1T-palladium ditelluride, Ag substituting for Pd (Ag(Pd)), on 1 of 9 sublattice sites / r2SCAN+rVV10 (remark: doubtful: it includes the strain energy of another functional's geometry) / energy of substitution 1.16 eV
orthorhombic HfPTe (space group Immm) / r²SCAN / volume per atom 22.7 Å3/atom
tetragonal ZrZn2Sb (space group I-4m2), (1 0 0) surface plane, thickness t = 6.0 Å / PET-MAD-S 1.6 (machine-learned potential) / surface formation energy 1.19 J/m2
orthorhombic IrCo4Cu3Al8 (space group Pmm2) / LDA / N(E) within ~0.4 eV of E_F 0.411 states/eV per atom / largest on-site spin moment 0.004 Bohr magnetons
cubic TaFe4Cd (space group F-43m) / r²SCAN / N(E) within ~0.4 eV of E_F 0.665 states/eV per atom / spin polarization around the Fermi energy -14.51 % / largest on-site spin moment 2.168 Bohr magnetons
orthorhombic Al4As3Sb (space group I2_12_12_1), neutral Al-site vacancy (V(Al)) (next to 2 As and 2 Sb), 32-site supercell, all Δμ = 0 relative to the elemental phases / BEEF-vdW (remark: doubtful: it includes the strain energy of another functional's geometry) / formation enthalpy 2.53 eV
tetragonal CrPd9Cu2 (space group P4/mmm) / BEEF-vdW (remark: not the ground state) / N(E) within ~0.4 eV of E_F 1.090 states/eV per atom / spin polarization around the Fermi energy 22.06 % / largest on-site spin moment 2.850 Bohr magnetons
trigonal Li2BaCaP2 (space group P-3m1) / HSE06 / theoretical maximum bandgap in the neighbourhood of the Fermi energy 1.369 eV / theoretical energy separation between the highest filled and lowest empty states 1.369 eV